[HSE] AuAs2 (C2/c): bandgap calculated with spin–orbit coupling (SOC) = 0.00 eV
[HSE] Zr2N2Te (P-3m1): bandgap calculated with spin–orbit coupling (SOC) = 0.00 eV
[r²SCAN] CaIrPtGa2 (P4/nmm): bandgap calculated with spin–orbit coupling (SOC) = 0.00 eV
[r²SCAN] AuYCa2 (P4mm): bandgap calculated with spin–orbit coupling (SOC) = 0.00 eV
[HSE] Pd2Te (Pnma): bandgap calculated with spin–orbit coupling (SOC) = 0.00 eV
[r²SCAN] HfV4Ru5 (P4/mmm): bandgap calculated with spin–orbit coupling (SOC) = 0.00 eV
[HSE] Sn3Se4 (R-3m): bandgap calculated with spin–orbit coupling (SOC) = 0.00 eV
[r²SCAN] PbEuLi2 (Fm-3m): bandgap calculated with spin–orbit coupling (SOC) = 0.00 eV